Calculated properties

Crystal; System; Functional; Remark; Minimum Sc-N distance from the solute [Å]; Minimum Sc-Cu distance from the solute [Å]; Minimum Sc-Si distance from the solute [Å]; Atoms-in-molecules (AIM) charge of the Sc solute atom [e]; Magnetic moment of the Sc solute (Hirshfeld) [μB]; Site volume of the Sc solute from Voronoi tessellation [Å³]
Sc at the Cu(111)/β-Si3N4(0001) coincidence interface; preferred site, area per solute 0.50 nm², surface cell ratio 9:1, relative rotation 0°, residual Si3N4 strain -0.3% / -0.3%; DFT-r2SCAN; an idealized interface, with no sites tried inside the Si3N4; 2.11; 2.60; 2.88; 1.71; 0.00; 13.7